Formula	Space group	System	Method	Result
KSrZrNbO6	P4/nmm	+1.5% biaxial strain in the (001) plane	r2SCAN	lattice constant a 5.860 Å; lattice constant c 8.113 Å; density 4.851 g/cm³; mean distance to the nearest neighbour 2.189 Å; shortest distance from K to its first shell of neighbours 2.894 Å; longest distance from K to its first shell of neighbours 2.932 Å
Al3V3N8	R-3m	-	PBE	lattice constant a 5.817 Å; lattice constant c 14.09 Å; density 4.175 g/cm³; mean distance to the nearest neighbour 1.882 Å; shortest distance from N to its first shell of neighbours 1.814 Å; longest distance from N to its first shell of neighbours 2.029 Å